Computed values

With DFT-r2SCAN, we obtain for NiAg3 [Cmmm] (remark: doubtful) a density of states within about 0.2 eV of the Fermi level of 0.539 states/eV per atom and a mean Fermi velocity of 5.008 10⁵ m/s.
With DFT-PBEsol, we obtain for alpha-tungsten diphosphide (+1.5% shear deformation between [010] and [001]) a density of states within about 0.2 eV of the Fermi level of 0.273 states/eV per atom, an energy relative to the unstrained cell of 0.838 meV/atom and a shear stress of 1.230 GPa.
With DFT-r2SCAN, we obtain for a 2D form of YZrCl2 (in-plane ε_xx = ε_yy = +3.6%) a density of states within about 0.2 eV of the Fermi level of 0.742 states/eV per atom, an energy relative to the unstrained cell of 23.21 meV/atom and a mean in-plane stress, positive in tension of 3.490 N/m.
Calculations on CoCu [Pm-3m, no. 221] with PW91 yield a density of states within about 0.2 eV of the Fermi level of 0.849 states/eV per atom, a mean Fermi velocity of 3.302 10⁵ m/s, a spin polarisation near the Fermi level of -68.50 % and a largest spin moment on one atom of 1.425 μB.
With DFT-PBEsol, we obtain for Ti2WNiSi4 [Pm, no. 6] ((100) in-plane biaxial strain of -1%) a density of states within about 0.2 eV of the Fermi level of 0.478 states/eV per atom, an energy relative to the unstrained cell of 1.347 meV/atom and a mean in-plane stress, positive in tension of -1.643 GPa.
Calculations on WReS4 [P-6m2, no. 187] (in the TiReS4 lattice) with DFT-PBE yield a density of states within about 0.2 eV of the Fermi level of 0.503 states/eV per atom.
Measurements on Ni3Fe (Pm-3m) find an ordered moment of 2.97 μB (Cu3Au type (L1_2), for Fe, 298 K, neutron diffraction and magnetization). With optB88-vdW, we obtain for L12 Ni3Fe [Pm-3m] a density of states within about 0.2 eV of the Fermi level of 0.761 states/eV per atom, a mean Fermi velocity of 2.892 10⁵ m/s, a spin polarisation near the Fermi level of -59.94 % and a largest spin moment on one atom of 2.917 μB.
Calculations on rhombohedral vanadium(III) oxide with r2SCAN+rVV10 (remark: doubtful) yield a density of states within about 0.2 eV of the Fermi level of 0.608 states/eV per atom and a spin polarisation near the Fermi level of 85.11 %.
Calculations on CoNiGeSi [Pm, no. 6] (uniaxially strained by +2% along [001]) with DFT-PBE yield a density of states within about 0.2 eV of the Fermi level of 0.366 states/eV per atom, an energy relative to the unstrained cell of 2.510 meV/atom and a uniaxial stress, positive in tension of 3.002 GPa.
With PBE+D3(BJ), we obtain for P [Cmce] (at 0.5 GPa) a density of states within about 0.2 eV of the Fermi level of 0.060 states/eV per atom.
With DFT (LDA), we obtain for Cr6RuIrN2 [P4/mmm, no. 123] a density of states within about 0.2 eV of the Fermi level of 1.274 states/eV per atom.
With DFT (LDA), we obtain for copper [I4/mmm, no. 139] a density of states within about 0.2 eV of the Fermi level of 0.307 states/eV per atom and a mean Fermi velocity of 10.86 10⁵ m/s.
Calculations on CoCuC2 [Amm2] (at 4.5 GPa) with DFT (LDA) (remark: doubtful: the run may have ended in a false, metastable or unconverged electronic or spin state) yield a density of states within about 0.2 eV of the Fermi level of 0.563 states/eV per atom and a mean Fermi velocity of 3.002 10⁵ m/s.
Calculations on NiCuAl2 [Imm2, no. 44] (+1% strain along [001], no Poisson relaxation) with DFT-PBE yield a density of states within about 0.2 eV of the Fermi level of 0.383 states/eV per atom and a mean Fermi velocity of 6.645 10⁵ m/s.
Calculations on PbSiAs2 [R3m, no. 160] with DFT-PBE yield a density of states within about 0.2 eV of the Fermi level of 0.512 states/eV per atom.
Calculations on AuCuSn2 [Pmma, no. 51] with WC yield a density of states within about 0.2 eV of the Fermi level of 0.365 states/eV per atom.